Computed values

r2SCAN+rVV10 run on P21/c Hf0.5Zr0.5O2 with 3.12% of the cations replaced by Ba and 6.25% by Ta, σ = 0, single SQS configuration, Zr15Hf14Ta2BaO64 (remark: not checked against measurements) finished: VRH bulk modulus = 170 GPa, modulus of rigidity (Hill average) = 94 GPa
r2SCAN+rVV10 run on germanium and cerium co-doped tetragonal-phase Hf0.5Zr0.5O2 (P42/nmc), at 6.25% and 6.25% of cation sites, respectively, σ = 0, single SQS configuration, Hf14Zr14Ge2Ce2O64 (remark: not checked against measurements) finished: VRH bulk modulus = 225 GPa, modulus of rigidity (Hill average) = 59 GPa